Calculated properties

Compound, Space group, System, Functional, Remark, Result
Nb3WMo4, P4/mmm, -, DFT (PBEsol), -, bulk modulus 248 GPa
NbS2Se2W, Cm, -, r2SCAN+D3(BJ), -, lattice constant a 25.74 Å; lattice constant b 3.321 Å; lattice constant c 5.752 Å
Ag3Zn3In intermetallic, P6_3/m, "neutral In-on-Zn antisite (In_{Zn}), calculated in a cell of 28 atoms", HISS, -, density of states within about 0.4 eV of the Fermi level 0.196 states/eV per atom
TiNb2CN2, I4/mmm, -, HISS, -, calculated band gap 0.00 eV
LiYS2, I41/amd, "neutral O interstitial, 32-atom cell", r2SCAN meta-GGA, -, largest shift of a host atom 0.509 Å
SSe2TeZn4, R3m, "(11-20) slab, thickness t = 4.0 Å", r2SCAN+D3(BJ), -, surface energy 0.41 J/m2
HfNbPd intermetallic, P4/nmm, "(100) slab, thickness t = 5.1 Å", DFT-LDA, -, density of states within about 0.2 eV of the Fermi level 1.044 states/eV per atom
tantalum niobium molybdenum phosphide Ta2Nb2MoP5, P-6m2, "neutral interstitial Ta (Ta_{i}), 30-atom supercell, referenced to the pure elements", r2SCAN+SOC, doubtful: it includes the strain energy of another functional's geometry, formation energy 7.13 eV
IrPt2Ru3Sn3Ti3, Imm2, -, MACE-MPA-0 (machine-learned potential), -, shear modulus (Hill average) 76.34 GPa; Young's modulus (Hill average) 203.3 GPa; highest zone-centre vibration of the computed cell 250.2 cm⁻¹; energy of mixing from TiRuIrSn and TiRuPtSn in the I-4m2 structure -4.630 meV/atom; Poisson's ratio (Hill average) 0.332; longitudinal speed of sound in a polycrystal 5.012 km/s
CSbTi2, R-3m, "(11-20) slab, thickness t = 4.8 Å", DFT (PBEsol), -, density of states within about 0.2 eV of the Fermi level 0.905 states/eV per atom
Sn2TeSe6, -, "neutral Te-on-Sn antisite in a sheet, 27-atom cell", r2SCAN+D3(BJ), -, ionization potential 5.77 eV
Sc2ZrIn intermetallic, I4/mmm, "(100) slab, thickness t = 6.6 Å", DFT-LDA, -, work function 3.61 eV
Tl2ReCl6, Fm-3m, -, r2SCAN+rVV10, not the ground state, largest spin moment on one atom 2.022 μB
ε-iron, -, "Rh on a lattice site (Rh_{Fe}), site fraction 1/36", DFT (PBEsol), "doubtful: the cells may be in different spin or electronic states, so their differences needn't come from the stated change", net spin moment of the cell 0.863 μB
Hf3IrAu2Al3, P31m, "neutral Ir-on-Al antisite, 27-atom cell, from the pure elements", vdW-DF3-opt2, doubtful: it includes the strain energy of another functional's geometry, formation energy 0.81 eV
Ge2As2Te5, P-3m1, "Zr substituting for Te (next to 3 As), 1 in 20", HSE06 hybrid DFT, -, calculated gap between filled and empty levels 0.000 eV
Ca2Cl2S, R-3m, "O substitutional on S (O_{S}), site fraction 1/7", vdW-DF-cx, -, substitution energy -0.58 eV
S2Sb6Te7, C2/m, "I substitutional on Te (I_{Te}) (site 2 of 4), site fraction 1/21", HSE06 hybrid DFT, "doubtful: the cells may differ in a second way, such as a distortion that only some of them made, so their differences needn't come from the stated change", calculated widest gap near the Fermi level 0.683 eV
lithium lanthanum ruthenium oxide LiLa2RuO6, C2/m, "Mn substitutional on Ru (Mn_{Ru}), site fraction 1/4", optB88-vdW, not the ground state, calculated gap between filled and empty levels 0.000 eV
In2Al5P3Sb4, Cm, "neutral Al vacancy (site 5 of 5), 42-atom cell, from the pure elements", DFT-LDA, doubtful: it includes the strain energy of another functional's geometry, formation energy 2.27 eV
Ni4AgPdSn8 intermetallic, C2/m, -, r2SCAN meta-GGA, -, density 8.542 g/cm³; mean distance to the nearest neighbour 2.615 Å; lattice constant a 17.98 Å; β of the conventional cell 97.59 °; mean distance from Ag to its 8 nearest neighbours 2.821 Å; mean distance from Pd to its 8 nearest neighbours 2.763 Å
MgZn6S7, R3m, "neutral Zn vacancy (site 3 of 6), 42-atom cell, from the pure elements", PET-OMat-S (machine-learned potential), -, formation energy 3.81 eV
PbZrO3, Pbam, "P substituting for O (site 5 of 5), 1 in 24", r2SCAN+rVV10, -, calculated widest gap near the Fermi level 1.218 eV; calculated gap between filled and empty levels 0.457 eV
Co2Ga2Ge, P-3m1, "(10-10) surface, 3.4 Å film", DFT (PBEsol), -, work function 4.57 eV
SrPt2ZnIn intermetallic, I-4m2, "neutral Pt vacancy (V_{Pt}), 25-atom supercell, referenced to the pure elements", r2SCAN meta-GGA, -, formation energy 1.73 eV
indium gallium scandium nitride InGa4ScN6, Pmm2, -, r2SCAN meta-GGA, -, hole mass (harmonic mean over directions) 0.534 m_e; energy of mixing from Ga5ScN6 and In5ScN6 in the Pmm2 structure 14.12 meV/atom
hafnium niobium carbide Hf2NbC3, P-3m1, "neutral C vacancy (V_{C}) (next to 3 Hf and 3 Nb), calculated in a cell of 24 atoms", HSE06 hybrid DFT, -, density of states within about 0.4 eV of the Fermi level 0.191 states/eV per atom
PdAu2 intermetallic, R-3m, "(11-20) slab, thickness t = 7.1 Å", PBEsol+DMFT, -, largest lasting moment of a d shell in the paramagnet 0.064 μB; largest instantaneous moment of a d shell 0.629 μB; mass enhancement of the quasiparticles 1.047
AlAs7In7P, Pmm2, "neutral In vacancy (V_{In}) (site 5 of 7), 32-atom supercell, referenced to the pure elements", MS1, doubtful: it includes the strain energy of another functional's geometry, formation energy 4.13 eV
Cd2Hg4Se3Te3, Cm, "Ga substituting for Hg (next to 2 Se and 2 Te), 1 in 12", r2SCAN+SOC, doubtful: it includes the strain energy of another functional's geometry, substitution energy -0.13 eV
hafnium indium nitride Hf2InN, R-3m, "C substitutional on N (C_{N}), site fraction 1/7", HSE06 hybrid DFT, -, density of states within about 0.4 eV of the Fermi level 0.301 states/eV per atom
AgCu5 intermetallic, Amm2, "(010) slab, thickness t = 7.9 Å", r2SCAN meta-GGA, -, surface energy 1.49 J/m2